{"compound": "AuLi₂Mg₃", "space_group": "P3̄m1", "method": "PBE", "remark": "doubtful: it includes the strain energy of another functional's geometry", "mixing energy relative to MgAu and MgLi in the Pm3̄m structure [meV/atom]": -82.52}
{"compound": "Mg3LiAu2", "space_group": "P-3m1", "method": "PBE", "remark": "doubtful: it includes the strain energy of another functional's geometry", "mixing energy relative to MgAu and MgLi in the Pm3̄m structure [meV/atom]": -115.9}